Computed values

| formula | system | method | effective coordination number of Hf | mean bond length of Hf [Å] | effective coordination number of Zr | mean bond length of Zr [Å] | effective coordination number of O | mean bond length of O [Å] |
|---|---|---|---|---|---|---|---|---|
| Hf0.5Zr0.5O2 in the tetragonal P42/nmc structure with S substituted on 1.56% of the anion sites | zero stress, one Hf16Zr16O63S special quasirandom structure (SQS) | r²SCAN+rVV10 | 6.4 | 2.131 | 6.2 | 2.140 | 3.2 | 2.136 |